| Formula | Symmetry | System | Functional | Remark | Result | experiment |
|---|---|---|---|---|---|---|
| Al3Ga3N5Sb | P3m1 | - | PET-OMat-S (machine-learned potential) | - | formation energy -0.67 eV/atom | - |
| anti-CdCl2-type cesium oxide | R-3m | (0001)-plane biaxial strain: +1.2% | r²SCAN | - | energy relative to the unstrained cell 0.769 meV/atom; mean in-plane stress, positive in tension 0.297 GPa | - |
| AgAuIn4Sn4 | C2 | - | PBEsol | - | density 8.430 g/cm³; mean distance to the nearest neighbour 2.839 Å; lattice constant a 6.407 Å; lattice constant b 12.00 Å; lattice constant c 6.347 Å; β of the conventional cell 90.15 ° | - |
| NaCl-type hafnium carbide | - | - | PBE | without LO-TO splitting | highest zone-center phonon frequency 433 cm-1 | - |
| In2NP | Pmc21 | -1% uniaxial deformation along [100] | SevenNet-l3i5+D3(BJ) (machine-learned potential) | without LO-TO splitting | highest zone-center phonon frequency 469 cm-1 | - |
| tetragonal BiOI | P4/nmm | - | r2SCAN+rVV10 | doubtful: it includes the strain energy of another functional's geometry | formation energy -1.24 eV/atom | - |
| ordered Hf0.25Zr0.75Se2 | Pmmm | - | SevenNet-l3i5 (machine-learned potential) | - | volume 23.6 Å³/atom | - |
| ZrSiO4 | P312 | - | r²SCAN | doubtful: it includes the strain energy of another functional's geometry | formation energy -3.24 eV/atom | ZrSiO4 (zircon, I41/amd): formation enthalpy = -2031.5 kJ/mol (298 K) |
| hexagonal close-packed lithium | - | [11-20]–[1-100] shear strain: +1.8% | PBE | - | mean distance to the nearest neighbour 3.031 Å; shortest distance from Li to its first shell of neighbours 3.031 Å; longest distance from Li to its first shell of neighbours 3.078 Å | - |
| NiPdPt2Si4 | Pm | +1.5% equibiaxial strain in (001), other strain components zero | PW91 | - | computed band gap 0.00 eV | - |
| ZrCd3 | I4/mmm | on the lattice of ZrAl3 | r²SCAN | - | computed band gap 0.00 eV | - |
| B2In4P3Sb3 | P3m1 | - | PET-OMAD-S (machine-learned potential) | - | volume 24.1 Å³/atom | - |
| HfS4Se2Sn2 | - | two-dimensional (2D) nanosheet | HSE06@PBE | doubtful | ionization energy 6.88 eV | - |
| HfPtS4 | - | two-dimensional (2D) nanosheet, ε_biax = +0.5% in plane | rSCAN | - | ionization energy 6.55 eV | - |
| BaCeNaO6Sb | F-43m | -0.5% uniaxial deformation along [111] | PBEsol | doubtful | hole mass (harmonic mean over directions) 1.761 m_e | - |
| vanadium diselenide | - | two-dimensional (2D) nanosheet | HSE06 | - | electron affinity 5.24 eV | - |